binary-encounter-Bethe (BEB) theory on G0W0 levels//ωB97X-D3(BJ) gives gaseous TaO2F (name: fluorodioxotantalum) (remark: not checked against measurements) an electron collisional ionisation rate coefficient in a Maxwellian plasma with kT_e = 2 eV of 1.2e-16 m³/s, an electron collisional ionisation rate coefficient in a Maxwellian plasma with kT_e = 3 eV of 1.3e-15 m³/s, an electron collisional ionisation rate coefficient in a Maxwellian plasma with kT_e = 5 eV of 9.4e-15 m³/s and an electron collisional ionisation rate coefficient in a Maxwellian plasma with kT_e = 10 eV of 5.4e-14 m³/s. binary-encounter-Bethe (BEB) theory on G0W0 levels//ωB97X-D3(BJ) gives gaseous ZnCl2(NHMe2) (name: dichloro(dimethylamine)zinc) (remark: not checked against measurements) an electron collisional ionisation rate coefficient in a Maxwellian plasma with kT_e = 2 eV of 3.7e-16 m³/s, an electron collisional ionisation rate coefficient in a Maxwellian plasma with kT_e = 3 eV of 3.2e-15 m³/s, an electron collisional ionisation rate coefficient in a Maxwellian plasma with kT_e = 5 eV of 2.2e-14 m³/s and an electron collisional ionisation rate coefficient in a Maxwellian plasma with kT_e = 10 eV of 1.2e-13 m³/s. binary-encounter-Bethe (BEB) theory on G0W0 levels//ωB97X-D3(BJ) predicts that gaseous Sn(iPr) (name: isopropyltin) (remark: not checked against measurements) has an electron collisional ionisation rate coefficient in a Maxwellian plasma with kT_e = 2 eV of 1.6e-15 m³/s, an electron collisional ionisation rate coefficient in a Maxwellian plasma with kT_e = 3 eV of 7.7e-15 m³/s, an electron collisional ionisation rate coefficient in a Maxwellian plasma with kT_e = 5 eV of 3.3e-14 m³/s and an electron collisional ionisation rate coefficient in a Maxwellian plasma with kT_e = 10 eV of 1.3e-13 m³/s. binary-encounter-Bethe (BEB) theory on G0W0 levels//ωB97X-D3(BJ) predicts that gaseous ScF2 (name: scandium difluoride) (remark: not checked against measurements) has an electron collisional ionisation rate coefficient in a Maxwellian plasma with kT_e = 2 eV of 4.7e-16 m³/s, an electron collisional ionisation rate coefficient in a Maxwellian plasma with kT_e = 3 eV of 2.3e-15 m³/s, an electron collisional ionisation rate coefficient in a Maxwellian plasma with kT_e = 5 eV of 1e-14 m³/s and an electron collisional ionisation rate coefficient in a Maxwellian plasma with kT_e = 10 eV of 4.4e-14 m³/s. binary-encounter-Bethe (BEB) theory on G0W0 levels//ωB97X-D3(BJ) gives gaseous Fe(CO) (name: carbonyliron) (remark: not checked against measurements; a ground state's spin is unsure) an electron collisional ionisation rate coefficient in a Maxwellian plasma with kT_e = 2 eV of 1e-15 m³/s, an electron collisional ionisation rate coefficient in a Maxwellian plasma with kT_e = 3 eV of 4.6e-15 m³/s, an electron collisional ionisation rate coefficient in a Maxwellian plasma with kT_e = 5 eV of 1.8e-14 m³/s and an electron collisional ionisation rate coefficient in a Maxwellian plasma with kT_e = 10 eV of 6.6e-14 m³/s. binary-encounter-Bethe (BEB) theory on G0W0 levels//ωB97X-D3(BJ) predicts that gaseous Ru(CO)2(CNMe) (name: dicarbonyl(methyl isocyanide)ruthenium) (remark: not checked against measurements) has an electron collisional ionisation rate coefficient in a Maxwellian plasma with kT_e = 2 eV of 2e-15 m³/s, an electron collisional ionisation rate coefficient in a Maxwellian plasma with kT_e = 3 eV of 9.3e-15 m³/s, an electron collisional ionisation rate coefficient in a Maxwellian plasma with kT_e = 5 eV of 4.1e-14 m³/s and an electron collisional ionisation rate coefficient in a Maxwellian plasma with kT_e = 10 eV of 1.7e-13 m³/s. binary-encounter-Bethe (BEB) theory on G0W0 levels//ωB97X-D3(BJ) predicts that gaseous Sn(acac) (name: (acetylacetonato)tin) (remark: not checked against measurements) has an electron collisional ionisation rate coefficient in a Maxwellian plasma with kT_e = 2 eV of 2e-15 m³/s, an electron collisional ionisation rate coefficient in a Maxwellian plasma with kT_e = 3 eV of 9e-15 m³/s, an electron collisional ionisation rate coefficient in a Maxwellian plasma with kT_e = 5 eV of 3.9e-14 m³/s and an electron collisional ionisation rate coefficient in a Maxwellian plasma with kT_e = 10 eV of 1.6e-13 m³/s. binary-encounter-Bethe (BEB) theory on G0W0 levels//ωB97X-D3(BJ) predicts that gaseous SiOI2 (name: diiodooxosilicon) (remark: not checked against measurements) has an electron collisional ionisation rate coefficient in a Maxwellian plasma with kT_e = 2 eV of 4.5e-16 m³/s, an electron collisional ionisation rate coefficient in a Maxwellian plasma with kT_e = 3 eV of 3.8e-15 m³/s, an electron collisional ionisation rate coefficient in a Maxwellian plasma with kT_e = 5 eV of 2.4e-14 m³/s and an electron collisional ionisation rate coefficient in a Maxwellian plasma with kT_e = 10 eV of 1.1e-13 m³/s. binary-encounter-Bethe (BEB) theory on Hartree-Fock orbitals with an ωB97M-V threshold predicts that gaseous TeO3 (name: tellurium trioxide) (remark: not checked against measurements) has an electron collisional ionisation rate coefficient in a Maxwellian plasma with kT_e = 2 eV of 4.1e-17 m³/s and an electron collisional ionisation rate coefficient in a Maxwellian plasma with kT_e = 3 eV of 5.6e-16 m³/s. binary-encounter-Bethe (BEB) theory on G0W0 levels//ωB97X-D3(BJ) gives gaseous Ir(C4H6) (name: (butadiene)iridium) (remark: not checked against measurements) an electron collisional ionisation rate coefficient in a Maxwellian plasma with kT_e = 2 eV of 2e-15 m³/s, an electron collisional ionisation rate coefficient in a Maxwellian plasma with kT_e = 3 eV of 9.7e-15 m³/s, an electron collisional ionisation rate coefficient in a Maxwellian plasma with kT_e = 5 eV of 4.3e-14 m³/s and an electron collisional ionisation rate coefficient in a Maxwellian plasma with kT_e = 10 eV of 1.7e-13 m³/s. binary-encounter-Bethe (BEB) theory on G0W0 levels//ωB97X-D3(BJ) predicts that gaseous NH2Br (name: bromoamine) (remark: not checked against measurements) has an electron collisional ionisation rate coefficient in a Maxwellian plasma with kT_e = 2 eV of 2.1e-16 m³/s, an electron collisional ionisation rate coefficient in a Maxwellian plasma with kT_e = 3 eV of 1.7e-15 m³/s, an electron collisional ionisation rate coefficient in a Maxwellian plasma with kT_e = 5 eV of 1.1e-14 m³/s and an electron collisional ionisation rate coefficient in a Maxwellian plasma with kT_e = 10 eV of 5.2e-14 m³/s. binary-encounter-Bethe (BEB) theory on G0W0 levels//ωB97X-D3(BJ) predicts that gaseous BH2(NCO) (name: (isocyanato)borane) (remark: not checked against measurements) has an electron collisional ionisation rate coefficient in a Maxwellian plasma with kT_e = 2 eV of 7.5e-17 m³/s, an electron collisional ionisation rate coefficient in a Maxwellian plasma with kT_e = 3 eV of 8e-16 m³/s, an electron collisional ionisation rate coefficient in a Maxwellian plasma with kT_e = 5 eV of 6.6e-15 m³/s and an electron collisional ionisation rate coefficient in a Maxwellian plasma with kT_e = 10 eV of 4.1e-14 m³/s. binary-encounter-Bethe (BEB) theory on G0W0 levels//ωB97X-D3(BJ) gives gaseous RuCpH(CO) (name: carbonyl(cyclopentadienyl)hydridoruthenium) (remark: not checked against measurements) an electron collisional ionisation rate coefficient in a Maxwellian plasma with kT_e = 2 eV of 1.1e-15 m³/s, an electron collisional ionisation rate coefficient in a Maxwellian plasma with kT_e = 3 eV of 6.9e-15 m³/s, an electron collisional ionisation rate coefficient in a Maxwellian plasma with kT_e = 5 eV of 3.7e-14 m³/s and an electron collisional ionisation rate coefficient in a Maxwellian plasma with kT_e = 10 eV of 1.7e-13 m³/s. binary-encounter-Bethe (BEB) theory on G0W0 levels//ωB97X-D3(BJ) gives gaseous AlH2(NMe3) (name: dihydrido(trimethylamine)aluminium) (remark: not checked against measurements) an electron collisional ionisation rate coefficient in a Maxwellian plasma with kT_e = 2 eV of 1.6e-15 m³/s, an electron collisional ionisation rate coefficient in a Maxwellian plasma with kT_e = 3 eV of 7.2e-15 m³/s, an electron collisional ionisation rate coefficient in a Maxwellian plasma with kT_e = 5 eV of 3.2e-14 m³/s and an electron collisional ionisation rate coefficient in a Maxwellian plasma with kT_e = 10 eV of 1.3e-13 m³/s. binary-encounter-Bethe (BEB) theory on Hartree-Fock orbitals with an ωB97M-V threshold predicts that gaseous Ni(MeCp) (name: (methylcyclopentadienyl)nickel) (remark: not checked against measurements) has an electron collisional ionisation rate coefficient in a Maxwellian plasma with kT_e = 2 eV of 1.2e-15 m³/s and an electron collisional ionisation rate coefficient in a Maxwellian plasma with kT_e = 3 eV of 6e-15 m³/s. binary-encounter-Bethe (BEB) theory on G0W0 levels//ωB97X-D3(BJ) gives gaseous TiH2F2 (name: difluorodihydridotitanium) (remark: not checked against measurements) an electron collisional ionisation rate coefficient in a Maxwellian plasma with kT_e = 2 eV of 6.4e-17 m³/s, an electron collisional ionisation rate coefficient in a Maxwellian plasma with kT_e = 3 eV of 7.2e-16 m³/s, an electron collisional ionisation rate coefficient in a Maxwellian plasma with kT_e = 5 eV of 6e-15 m³/s and an electron collisional ionisation rate coefficient in a Maxwellian plasma with kT_e = 10 eV of 3.7e-14 m³/s.